Nb₄CN [P2₁/m] by PBEsol => bulk modulus B 243 GPa
InBAlAs₃ (100) surface [Imm2], slab thickness = 9.6 Å by PBEsol => WF 4.69 eV
MoSi2-type Au₂Al (001) surface, slab thickness = 17.5 Å by PBE (remark: doubtful: it includes the strain energy of another functional's geometry) => specific surface energy 1.07 J/m²
TaWMoP₃ [P3m1], arsenic substituting for phosphorus (next to 3 Ta and 3 W), 1-in-12 replacement by r2SCAN => energy of substitution 0.96 eV
ordered Si₀.₅Ge₀.₅ [I4̄m2], boron substituting for silicon (next to 2 Ge and 2 Si), 1-in-15 replacement by PET-OMat-S (machine-learned potential) => energy of substitution 0.62 eV
fluorite-type cobalt disilicide, zinc substituting for cobalt, 1-in-8 replacement by LAK => D(E) averaged from about 0.4 eV below to about 0.4 eV above E_F 0.234 states/eV per atom
VTiCN (112̄0) surface [R3m], slab thickness = 4.4 Å by PBE => WF 3.95 eV
Ba3CaH8 [Pm-3m], neutral H vacancy, 48-atom cell by PBE => avg. 1NN radial relaxation around the defect (+ outward, − inward) -0.046 Å, maximum host-atom displacement Δr_max 0.296 Å
CoNi₃Si₄ [R3], carbon substituting for silicon (next to 1 Co, 6 Ni and 6 Si), 1-in-16 replacement by PBE => D(E) averaged from about 0.4 eV below to about 0.4 eV above E_F 0.360 states/eV per atom
MoN (molybdenum mononitride) [I4/mmm], (101) surface, slab thickness = 5.5 Å by LDA (remark: doubtful: it includes the strain energy of another functional's geometry) => specific surface energy 2.43 J/m²
MgAl₂H₈ (magnesium aluminum hydride), nanosheet by HSE06 => ionisation energy 8.67 eV
LiCa₂Mg₂B₃N₆ [Fmmm] by r2SCAN => formation energy from the elements -1.14 eV/atom
PtIn2 [Fm-3m], (111) surface, 18.7 Å film by SevenNet-0 (machine-learned potential) => specific surface energy 0.52 J/m²
CdBe₄S₃Se₂ (112̄0) surface [R3m], slab thickness = 7.2 Å by HSE06 => computed band-gap energy 3.67 eV
PtCdPb (110) surface [F4̄3m], slab thickness = 9.2 Å by PBEsol => specific surface energy 0.81 J/m²
ordered Sn₀.₁₂₅Si₀.₈₇₅ [P4̄3m], neutral tin-site vacancy, 32 atoms per supercell by r2SCANh => computed gap between the highest occupied and lowest unoccupied levels 0.000 eV